{"formula": "AsCo5", "sg": "Cmmm", "xc": "r²SCAN", "remark": "doubtful: it relaxed to a cell whose proportions differ from the given one's by over 8%", "lowest zone-centre optic mode frequency (negative when imaginary) [cm⁻¹]": 102.0}
{"formula": "W2IrAg", "sg": "Pmmm", "xc": "vdW-DF3-opt2", "electronic density of states near the Fermi level (within about 0.2 eV) [states/eV per atom]": 0.555, "mean carrier speed at the Fermi energy [10⁵ m/s]": 4.599}
{"formula": "AsMo2Sc4Te", "sg": "Cmmm", "xc": "optB88-vdW", "remark": "doubtful: it includes the strain energy of another functional's geometry", "formation energy [eV atom⁻¹]": 0.09}
{"formula": "Zr2RuRh", "sg": "Fm-3m", "xc": "LDA", "electronic density of states near the Fermi level (within about 0.2 eV) [states/eV per atom]": 0.772, "mean carrier speed at the Fermi energy [10⁵ m/s]": 3.851}